First-principles data

crystal; space group; case; functional; result
SrAg₃S₃; R-3; -; DFT (r2SCAN); "nearest neighbours (Ag–S) 2.53 Å; nearest neighbours (Sr–S) 3.00 Å"
Ga2HfF6; P-3m1; -; r²SCAN+rVV10; volume 18.2 Å³/atom
KY₂CuS₄; Cmcm; -; DFT (r2SCAN); "field gradient Vzz (K) 0.69 ×10²¹ V/m²; field gradient's asymmetry (K) 0.62; quadrupole coupling size (K) 1.01 MHz; highest NQR line (K) 0.537 MHz; field gradient Vzz (Y) 1.01 ×10²¹ V/m²; field gradient's asymmetry (Y) 0.33"
FeRh₄Zn₂Si; P4/mmm; -; DFT (r2SCAN); "magnetisation 0.51 T; spin polarisation at Fermi level -7 %"
Ce2SnO2; I4/mmm; -; DFT (r2SCAN); formation energy -2.74 eV/atom
In₆Ga₂Sn; C2/m; -; DFT (r2SCAN); states at the Fermi level 0.46 per eV per atom
LaY3; P-6m2; -; DFT (r2SCAN); formation energy 0.03 eV/atom
Fe₅Si; P4/mmm; -; DFT (r2SCAN); volume 11.5 Å³/atom
RaRuTeO₆; P312; 99Ru Mössbauer spectroscopy; DFT (r2SCAN); "isomer shift against Ru metal (Ru) -0.25 mm/s; quadrupole coupling (Ru) -1.43 mm/s; field gradient Vzz (Ru) -18.4 ×10²¹ V/m²; field gradient's asymmetry (Ru) 0.00"
ThSbTe; P4/nmm; -; r²SCAN+rVV10; "interband ε2 (0.5 eV) 10; interband ε2 (0.75 eV) 7.4; interband ε2 (1 eV) 7.9; interband ε2 (1.25 eV) 6.9; interband ε2 (1.5 eV) 5.8; interband ε2 (2 eV) 5.7"
Ca₃Mg₂Zn; Cmcm; -; DFT (r2SCAN); "quadrupole coupling size (Zn) 5.49 MHz; highest NQR line (Zn) 1.64 MHz"
Zr2ON2; P1; -; DFT (r2SCAN); "electron mass (at 4° from [110]) 0.62 m_e; electron mass (at 9° from [1−10]) 0.76 m_e; electron mass (at 9° from the normal to the ab plane) 0.78 m_e"
SrMg2SnSi; I4mm; -; DFT (r2SCAN); volume 25.3 Å³/atom
La₂Ni₃OsSi₄; P-4m2; -; DFT (r2SCAN); "electrons per atom (filled shells, Os 5d) 7.2; band centre from the Fermi level (filled shells, Os 5d) -2.88 eV; electrons per atom (filled shells, Si 3p) 2.9; band centre from the Fermi level (filled shells, Si 3p) -3.52 eV"
Na2H2P2O7; Fddd; -; DFT (r2SCAN); "hole mass (along a) 9.6 m_e; hole mass (along c) 31 m_e"
Ac(CN₂)F; Cmcm; -; DFT (r2SCAN); "nearest neighbours (C–N) 1.22 Å; nearest neighbours (Ac–F) 2.66 Å"
LiGaSnF₆; P312; -; DFT (r2SCAN); "hole mass (in the ab plane) 1.4 m_e; hole mass (along c) 0.95 m_e"
Ni₃Cr(PO₄)₄; Pm; -; hybrid DFT (HSE06); computed band gap 0.68 eV
Cs2AgSnBr5; Cmc21; -; r²SCAN+rVV10; "nearest neighbours (Ag–Br) 2.62 Å; nearest neighbours (Sn–Br) 2.78 Å; nearest neighbours (Cs–Br) 3.47 Å"
K2LiCeCl6; P21/c; -; r²SCAN+U shifted to the HSE06 gap; "refractive index at long wavelengths 1.59; electronic permittivity 2.54; refractive index at 589 nm 1.61; birefringence at long wavelengths 0.004; birefringence at 589 nm 0.004; Abbe number 61"
PaO₂Cl; Cmcm; -; r²SCAN+rVV10; formation energy -3.41 eV/atom
Ti₅Te; P-62m; -; DFT (r2SCAN); "reflectance (450 nm) 57 %; reflectance (550 nm) 56 %; reflectance (633 nm) 62 %; reflectance (650 nm) 62 %"
BaMgIn2; R-3m; -; DFT (r2SCAN); "field gradient Vzz (Ba) -1.96 ×10²¹ V/m²; field gradient's asymmetry (Ba) 0.00; quadrupole coupling size (Ba) 11.2 MHz; highest NQR line (Ba) 5.59 MHz; field gradient Vzz (Mg) 1.63 ×10²¹ V/m²; field gradient's asymmetry (Mg) 0.00"
MnInZrF₇; Cmcm; -; r²SCAN+U; "elastic constant (C11) 151 GPa; elastic constant (C12) 44.4 GPa; elastic constant (C13) 32.5 GPa; elastic constant (C22) 93.6 GPa; elastic constant (C23) 35.4 GPa; elastic constant (C33) 163 GPa"
Ba₃PtP; P2₁/c; -; r²SCAN+rVV10; net magnetic moment 0.14 μB/atom
Mg₂Ir₂Ga; P4/mbm; -; DFT (r2SCAN); bulk modulus 133 GPa
CrV₄Se₈; F-43m; -; DFT (r2SCAN); "mean Bader basin volume (Cr) 14.1 Å³; mean Bader basin volume (V) 10.4 Å³; mean Bader basin volume (Se) 27.4 Å³"
KMnFeCl₆; P312; -; r²SCAN+U+rVV10 shifted to the HSE06 gap; "refractive index at long wavelengths 1.82; electronic permittivity 3.30; refractive index at 589 nm 1.95; birefringence at long wavelengths 0.055; birefringence at 589 nm 0.137; onset of direct absorption at 1 per μm 2.34 eV"
La₂PtAu₃Ga₄; P-4m2; -; DFT (r2SCAN); "plasma frequency 4.31 eV; rms Fermi velocity 5.38 ×10⁵ m/s; resistivity times mean free path 15.0 ×10⁻¹⁶ Ω m²; lowest plasma frequency 2.26 eV; highest plasma frequency 5.04 eV; resistivity times mean free path along best axis 11.1 ×10⁻¹⁶ Ω m²"
black dioptase (copper metasilicate); R-3; -; DFT (r2SCAN); mean electron effective mass 23.00 m_e
Ca2PdAl; R3m; -; r²SCAN+rVV10; "mean Bader charge (Ca) 1.08 e; mean Bader charge (Pd) -2.81 e; mean Bader charge (Al) 0.65 e"
CaZnAsBr; R-3m; -; r²SCAN+rVV10 shifted to the HSE06 gap; "refractive index at long wavelengths 2.56; electronic permittivity 6.53; refractive index at 589 nm 2.82; birefringence at long wavelengths 0.133; birefringence at 589 nm 0.266; onset of direct absorption at 1 per μm 2.44 eV"